DFT-PBE gives tetragonal SiGe5N8 (I-4, tetragonal) (+2% (001) biaxial strain, out-of-plane dimension fixed) (remark: doubtful) a hole mass (harmonic mean over directions) of 1.539 m_e. DFT-PBE predicts that ScAlP2 (P3m1) has a hole mass (harmonic mean over directions) of 2.290 m_e, a shear modulus (Hill average) of 17.51 GPa, a Young's modulus (Hill average) of 48.45 GPa, an elastic constant C11 of 99.46 GPa and an elastic constant C12 of 50.04 GPa. vdW-DF gives Rb2AgSbO4 (P21/m) (on the lattice of Rb2AgAsO4) (remark: doubtful) a hole mass (harmonic mean over directions) of 1.889 m_e. vdW-DF2 predicts that rhombohedral Cd5S3Se2 (R3m, rhombohedral) has a hole mass (harmonic mean over directions) of 0.148 m_e. DFT-PBEsol predicts that monoclinic Li6S2HI (C2, monoclinic) (-3% (001) biaxial strain) (remark: doubtful) has a hole mass (harmonic mean over directions) of 1.138 m_e. DFT (LDA) gives orthorhombic Cd2Zn2S3Se (Pmm2, orthorhombic) a hole mass (harmonic mean over directions) of 0.283 m_e. PBE+U gives Pb2HfTiO6 (Pmm2) (-1.6% biaxial strain in the (001) plane) (remark: doubtful) a hole mass (harmonic mean over directions) of 0.546 m_e. revPBE predicts that YGaAlN3 (Imm2) (on the lattice of InGaAlN3) has a hole mass (harmonic mean over directions) of 0.505 m_e. DFT-PBEsol gives TiSiO4 (F-43m) (remark: doubtful) a hole mass (harmonic mean over directions) of 1.642 m_e. PBE+D3 gives InGaAlAs3 (Cm) (remark: doubtful: the gap is so narrow that the bands may be inverted) a hole mass (harmonic mean over directions) of 0.078 m_e. mBJ gives orthorhombic CaCdSSe (Pmm2, orthorhombic) (remark: doubtful: the gap is so narrow that the bands may be inverted) a hole mass (harmonic mean over directions) of 2.004 m_e. DFT-PBEsol predicts that Cd5S3SeTe (Imm2) (remark: doubtful) has a hole mass (harmonic mean over directions) of 0.193 m_e. DFT-PBE gives cubic ZrO2 (Fm-3m, cubic) (P = 2.5 GPa) a hole mass (harmonic mean over directions) of 0.709 m_e. PBE+D3(BJ) gives rhombohedral Li2GeTeO6 (R3, rhombohedral) (-1.5% (11-20) biaxial strain, out-of-plane dimension fixed) (remark: doubtful) a hole mass (harmonic mean over directions) of 1.960 m_e. GLLB-SC gives trigonal InAl3N4 (P3m1, trigonal) a hole mass (harmonic mean over directions) of 0.865 m_e. DFT-PBEsol predicts that rhombohedral Al8P3As5 (R3m, rhombohedral) (-1% (0001) biaxial strain) has a hole mass (harmonic mean over directions) of 0.351 m_e, an energy relative to the unstrained cell of 2.422 meV/atom and a mean in-plane stress, positive in tension of -1.735 GPa. DFT-PBE predicts that LaScAl2O6 (R32) has a hole mass (harmonic mean over directions) of 0.999 m_e. DFT-r2SCAN gives rhombohedral NaCrTe2 (R-3m, rhombohedral) (remark: doubtful: the gap is so narrow that the bands may be inverted) a hole mass (harmonic mean over directions) of 0.409 m_e. rSCAN gives tetragonal Ag2AlInTe4 (I-4, tetragonal) a hole mass (harmonic mean over directions) of 0.249 m_e. DFT-PBE gives MgCdZn2O4 (Cm) (-2% biaxial strain in the (001) plane) a hole mass (harmonic mean over directions) of 0.560 m_e, an energy relative to the unstrained cell of 5.463 meV/atom and a mean in-plane stress, positive in tension of -2.979 GPa. DFT-PBEsol gives orthorhombic ZrS2 (Pca21, orthorhombic) (under uniaxial strain of +1.5% in the [100] direction) a hole mass (harmonic mean over directions) of 0.336 m_e, an energy relative to the unstrained cell of 1.977 meV/atom and a uniaxial stress, positive in tension of 2.175 GPa. DFT-PBE gives tetragonal In2GaN3 (I4/mmm, tetragonal) (in the unit cell of Sc2GaN3) a hole mass (harmonic mean over directions) of 0.882 m_e. r2SCAN+D3(BJ) predicts that hexagonal ZnSnSeTe (P-6m2, hexagonal) has a hole mass (harmonic mean over directions) of 0.696 m_e. DFT-PBE gives CaZrO3 (P4mm) (remark: doubtful) a hole mass (harmonic mean over directions) of 1.662 m_e. DFT-r2SCAN predicts that monoclinic KSbS2 (C2/c, monoclinic) has a hole mass (harmonic mean over directions) of 0.890 m_e. DFT-PBE gives cubic SrHfO3 (remark: doubtful) a hole mass (harmonic mean over directions) of 1.298 m_e. DFT-PBEsol predicts that edgarbaileyite (Hg6Si2O7) (under uniaxial strain of -1% in the [010] direction) has a hole mass (harmonic mean over directions) of 0.747 m_e. PW91 predicts that monoclinic Ge4SSe2Te (Pm, monoclinic) has a hole mass (harmonic mean over directions) of 0.520 m_e. DFT-PBEsol gives SiO2 (P6422) (+3% biaxial strain in the (0001) plane) (remark: doubtful) a hole mass (harmonic mean over directions) of 2.511 m_e. DFT-PBEsol predicts that monoclinic SnSiO4 (C2, monoclinic) (under uniaxial strain of +0.75% in the [010] direction) (remark: doubtful) has a hole mass (harmonic mean over directions) of 6.914 m_e. DFT-PBE gives trigonal TiZr2O6 (P-3m1, trigonal) a hole mass (harmonic mean over directions) of 0.721 m_e. DFT-PBEsol predicts that PbSi3C4 (Cm) has a hole mass (harmonic mean over directions) of 0.611 m_e.